Task: estimate the DFT (r2SCAN) result for AlGaCuV in Pmmm, orthorhombic.
Answer: ω_p 4.15 eV, √⟨v_F²⟩ 5.63 ×10⁵ m/s, ρ·λ 18.0 ×10⁻¹⁶ Ω m², minimum plasma frequency 4.10 eV, plasma frequency along the direction where it is highest 4.24 eV and ρ_0λ along the best axis 17.0 ×10⁻¹⁶ Ω m²

Q: What does DFT (r2SCAN) give for Al2Ga2SrBa in P4mm, tetragonal?
A: The ω_p is 2.49 eV, the √⟨v_F²⟩ is 6.25 ×10⁵ m/s, the ρ·λ is 53.7 ×10⁻¹⁶ Ω m², the minimum plasma frequency is 0.91 eV, the plasma frequency along the direction where it is highest is 2.99 eV and the ρ_0λ along the best axis is 38.6 ×10⁻¹⁶ Ω m².

Q: What does DFT (r2SCAN) give for Mn2RuSn in I-4m2?
A: The ω_p is 3.37 eV, the √⟨v_F²⟩ is 4.47 ×10⁵ m/s, the ρ·λ is 21.1 ×10⁻¹⁶ Ω m², the minimum plasma frequency is 3.24 eV, the plasma frequency along the direction where it is highest is 3.62 eV and the ρ_0λ along the best axis is 17.8 ×10⁻¹⁶ Ω m².

Task: estimate the DFT (r2SCAN) result for AuNi2Ta in I-4m2, tetragonal.
Answer: ω_p 3.65 eV, √⟨v_F²⟩ 3.19 ×10⁵ m/s, ρ·λ 14.2 ×10⁻¹⁶ Ω m², minimum plasma frequency 2.04 eV, plasma frequency along the direction where it is highest 4.23 eV and ρ_0λ along the best axis 10.9 ×10⁻¹⁶ Ω m²

Q: What does DFT (r2SCAN) give for Mn2Ca2P2N in C2/m, monoclinic?
A: The ω_p is 2.27 eV, the √⟨v_F²⟩ is 4.25 ×10⁵ m/s, the ρ·λ is 40.8 ×10⁻¹⁶ Ω m², the minimum plasma frequency is 0.36 eV, the plasma frequency along the direction where it is highest is 3.86 eV and the ρ_0λ along the best axis is 14.1 ×10⁻¹⁶ Ω m².

Q: What does DFT (r2SCAN) give for PtWNb6 in I4/mmm, tetragonal?
A: The ω_p is 4.88 eV, the √⟨v_F²⟩ is 4.68 ×10⁵ m/s, the ρ·λ is 11.3 ×10⁻¹⁶ Ω m², the minimum plasma frequency is 4.25 eV, the plasma frequency along the direction where it is highest is 5.17 eV and the ρ_0λ along the best axis is 10.1 ×10⁻¹⁶ Ω m².

Q: What does DFT (r2SCAN) give for Zr6N5 in C2/m, monoclinic?
A: The ω_p is 3.74 eV, the √⟨v_F²⟩ is 4.38 ×10⁵ m/s, the ρ·λ is 16.7 ×10⁻¹⁶ Ω m², the minimum plasma frequency is 3.21 eV, the plasma frequency along the direction where it is highest is 4.01 eV and the ρ_0λ along the best axis is 14.8 ×10⁻¹⁶ Ω m².

Q: What does DFT (r2SCAN) give for CuY3S2 in Immm, orthorhombic?
A: The ω_p is 3.03 eV, the √⟨v_F²⟩ is 3.34 ×10⁵ m/s, the ρ·λ is 19.4 ×10⁻¹⁶ Ω m², the minimum plasma frequency is 2.37 eV, the plasma frequency along the direction where it is highest is 3.80 eV and the ρ_0λ along the best axis is 13.1 ×10⁻¹⁶ Ω m².

Task: estimate the DFT (r2SCAN) result for Co9Sc2La in R-3m, rhombohedral.
Answer: ω_p 2.89 eV, √⟨v_F²⟩ 2.10 ×10⁵ m/s, ρ·λ 16.4 ×10⁻¹⁶ Ω m², minimum plasma frequency 2.62 eV, plasma frequency along the direction where it is highest 3.36 eV and ρ_0λ along the best axis 13.9 ×10⁻¹⁶ Ω m²

Q: What does DFT (r2SCAN) give for ZrCuAs2 in I4/mmm?
A: The ω_p is 4.72 eV, the √⟨v_F²⟩ is 6.82 ×10⁵ m/s, the ρ·λ is 16.4 ×10⁻¹⁶ Ω m², the minimum plasma frequency is 2.82 eV, the plasma frequency along the direction where it is highest is 5.43 eV and the ρ_0λ along the best axis is 12.7 ×10⁻¹⁶ Ω m².

Q: What does DFT (r2SCAN) give for PtPd2Ti in P4/mmm, tetragonal?
A: The ω_p is 2.67 eV, the √⟨v_F²⟩ is 4.38 ×10⁵ m/s, the ρ·λ is 36.4 ×10⁻¹⁶ Ω m², the minimum plasma frequency is 2.56 eV, the plasma frequency along the direction where it is highest is 2.73 eV and the ρ_0λ along the best axis is 33.8 ×10⁻¹⁶ Ω m².

Q: What does DFT (r2SCAN) give for VPt8Zn2 in C2/m?
A: The ω_p is 2.27 eV, the √⟨v_F²⟩ is 1.84 ×10⁵ m/s, the ρ·λ is 20.5 ×10⁻¹⁶ Ω m², the minimum plasma frequency is 2.20 eV, the plasma frequency along the direction where it is highest is 2.39 eV and the ρ_0λ along the best axis is 19.1 ×10⁻¹⁶ Ω m².

Q: What does DFT (r2SCAN) give for GaPt2Pd4 in P1, triclinic?
A: The ω_p is 3.57 eV, the √⟨v_F²⟩ is 2.66 ×10⁵ m/s, the ρ·λ is 12.1 ×10⁻¹⁶ Ω m², the minimum plasma frequency is 3.25 eV, the plasma frequency along the direction where it is highest is 3.89 eV and the ρ_0λ along the best axis is 10.2 ×10⁻¹⁶ Ω m².

Task: estimate the DFT (r2SCAN) result for Bi2Sc3Se in Fddd, orthorhombic.
Answer: ω_p 3.05 eV, √⟨v_F²⟩ 4.57 ×10⁵ m/s, ρ·λ 25.1 ×10⁻¹⁶ Ω m², minimum plasma frequency 2.87 eV, plasma frequency along the direction where it is highest 3.18 eV and ρ_0λ along the best axis 22.9 ×10⁻¹⁶ Ω m²

Q: What does DFT (r2SCAN) give for MgSc4 in I4/m, tetragonal?
A: The ω_p is 2.59 eV, the √⟨v_F²⟩ is 2.73 ×10⁵ m/s, the ρ·λ is 21.4 ×10⁻¹⁶ Ω m², the minimum plasma frequency is 2.45 eV, the plasma frequency along the direction where it is highest is 2.85 eV and the ρ_0λ along the best axis is 18.3 ×10⁻¹⁶ Ω m².

Q: What does r2SCAN+rVV10 give for La2PTe in R-3m, rhombohedral?
A: The ω_p is 3.46 eV, the √⟨v_F²⟩ is 5.55 ×10⁵ m/s, the ρ·λ is 23.6 ×10⁻¹⁶ Ω m², the minimum plasma frequency is 2.76 eV, the plasma frequency along the direction where it is highest is 3.76 eV and the ρ_0λ along the best axis is 20.2 ×10⁻¹⁶ Ω m².

Q: What does r2SCAN+rVV10 give for Bi2Pd4Ba3Sb2 in P-3m1, trigonal?
A: The ω_p is 3.68 eV, the √⟨v_F²⟩ is 5.78 ×10⁵ m/s, the ρ·λ is 23.8 ×10⁻¹⁶ Ω m², the minimum plasma frequency is 0.39 eV, the plasma frequency along the direction where it is highest is 4.50 eV and the ρ_0λ along the best axis is 15.9 ×10⁻¹⁶ Ω m².

Q: What does DFT (r2SCAN) give for Zr2ZnLaN4 in Cmcm, orthorhombic?
A: The ω_p is 2.74 eV, the √⟨v_F²⟩ is 4.85 ×10⁵ m/s, the ρ·λ is 36.0 ×10⁻¹⁶ Ω m², the minimum plasma frequency is 1.41 eV, the plasma frequency along the direction where it is highest is 4.28 eV and the ρ_0λ along the best axis is 16.9 ×10⁻¹⁶ Ω m².

Task: estimate the DFT (r2SCAN) result for IrFe2B in Cmcm, orthorhombic.
Answer: ω_p 4.34 eV, √⟨v_F²⟩ 4.17 ×10⁵ m/s, ρ·λ 12.6 ×10⁻¹⁶ Ω m², minimum plasma frequency 4.24 eV, plasma frequency along the direction where it is highest 4.52 eV and ρ_0λ along the best axis 11.5 ×10⁻¹⁶ Ω m²

Q: What does r2SCAN+rVV10 give for Y4N3 in R-3m?
A: The ω_p is 2.82 eV, the √⟨v_F²⟩ is 4.93 ×10⁵ m/s, the ρ·λ is 31.0 ×10⁻¹⁶ Ω m², the minimum plasma frequency is 1.31 eV, the plasma frequency along the direction where it is highest is 3.33 eV and the ρ_0λ along the best axis is 22.3 ×10⁻¹⁶ Ω m².

Task: estimate the DFT (r2SCAN) result for PtNi14Co in Amm2, orthorhombic.
Answer: ω_p 5.40 eV, √⟨v_F²⟩ 3.34 ×10⁵ m/s, ρ·λ 7.96 ×10⁻¹⁶ Ω m², minimum plasma frequency 5.07 eV, plasma frequency along the direction where it is highest 5.58 eV and ρ_0λ along the best axis 6.97 ×10⁻¹⁶ Ω m²

Q: What does DFT (r2SCAN) give for Zn4Ca in I4/mmm, tetragonal?
A: The ω_p is 6.29 eV, the √⟨v_F²⟩ is 9.60 ×10⁵ m/s, the ρ·λ is 12.5 ×10⁻¹⁶ Ω m², the minimum plasma frequency is 6.26 eV, the plasma frequency along the direction where it is highest is 6.35 eV and the ρ_0λ along the best axis is 12.0 ×10⁻¹⁶ Ω m².

Q: What does DFT (r2SCAN) give for Zn11PtCa in C2/m, monoclinic?
A: The ω_p is 5.40 eV, the √⟨v_F²⟩ is 7.45 ×10⁵ m/s, the ρ·λ is 13.5 ×10⁻¹⁶ Ω m², the minimum plasma frequency is 4.71 eV, the plasma frequency along the direction where it is highest is 6.15 eV and the ρ_0λ along the best axis is 11.0 ×10⁻¹⁶ Ω m².

Q: What does DFT (r2SCAN) give for WVNbTa in F-43m, cubic?
A: The ω_p is 4.94 eV, the √⟨v_F²⟩ is 4.30 ×10⁵ m/s and the ρ·λ is 9.78 ×10⁻¹⁶ Ω m².

Q: What does DFT (r2SCAN) give for Rh2CoSc4 in R-3m, rhombohedral?
A: The ω_p is 2.50 eV, the √⟨v_F²⟩ is 2.78 ×10⁵ m/s, the ρ·λ is 24.2 ×10⁻¹⁶ Ω m², the minimum plasma frequency is 2.49 eV, the plasma frequency along the direction where it is highest is 2.52 eV and the ρ_0λ along the best axis is 23.5 ×10⁻¹⁶ Ω m².

Task: estimate the DFT (r2SCAN) result for Ga2ZnCu4Y in R-3m, rhombohedral.
Answer: ω_p 6.03 eV, √⟨v_F²⟩ 7.47 ×10⁵ m/s, ρ·λ 10.8 ×10⁻¹⁶ Ω m², minimum plasma frequency 4.84 eV, plasma frequency along the direction where it is highest 6.54 eV and ρ_0λ along the best axis 9.58 ×10⁻¹⁶ Ω m²

Task: estimate the DFT (r2SCAN) result for AuHfGe2 in P4/nmm, tetragonal.
Answer: ω_p 4.80 eV, √⟨v_F²⟩ 6.61 ×10⁵ m/s, ρ·λ 14.9 ×10⁻¹⁶ Ω m², minimum plasma frequency 4.37 eV, plasma frequency along the direction where it is highest 5.00 eV and ρ_0λ along the best axis 14.1 ×10⁻¹⁶ Ω m²

Q: What does DFT (r2SCAN) give for TiP in P6_3/mmc, hexagonal?
A: The ω_p is 3.95 eV, the √⟨v_F²⟩ is 3.54 ×10⁵ m/s, the ρ·λ is 11.7 ×10⁻¹⁶ Ω m², the minimum plasma frequency is 3.55 eV, the plasma frequency along the direction where it is highest is 4.66 eV and the ρ_0λ along the best axis is 8.46 ×10⁻¹⁶ Ω m².

Task: estimate the DFT (r2SCAN) result for Nb2TaB6 in P6/mmm, hexagonal.
Answer: ω_p 8.36 eV, √⟨v_F²⟩ 8.73 ×10⁵ m/s, ρ·λ 6.47 ×10⁻¹⁶ Ω m², minimum plasma frequency 7.99 eV, plasma frequency along the direction where it is highest 8.53 eV and ρ_0λ along the best axis 6.12 ×10⁻¹⁶ Ω m²

Task: estimate the DFT (r2SCAN) result for Rh3CuIn4 in I4/mmm.
Answer: ω_p 4.71 eV, √⟨v_F²⟩ 5.90 ×10⁵ m/s, ρ·λ 14.3 ×10⁻¹⁶ Ω m², minimum plasma frequency 4.51 eV, plasma frequency along the direction where it is highest 5.07 eV and ρ_0λ along the best axis 12.4 ×10⁻¹⁶ Ω m²

Task: estimate the DFT (r2SCAN) result for CrTaSi4 in C2/m, monoclinic.
Answer: ω_p 3.80 eV, √⟨v_F²⟩ 4.83 ×10⁵ m/s, ρ·λ 17.3 ×10⁻¹⁶ Ω m², minimum plasma frequency 2.71 eV, plasma frequency along the direction where it is highest 4.78 eV and ρ_0λ along the best axis 12.4 ×10⁻¹⁶ Ω m²

Task: estimate the DFT (r2SCAN) result for Pt9Nb2Mg in P4/mmm, tetragonal.
Answer: ω_p 2.04 eV, √⟨v_F²⟩ 3.65 ×10⁵ m/s, ρ·λ 54.6 ×10⁻¹⁶ Ω m², minimum plasma frequency 2.01 eV, plasma frequency along the direction where it is highest 2.05 eV and ρ_0λ along the best axis 52.9 ×10⁻¹⁶ Ω m²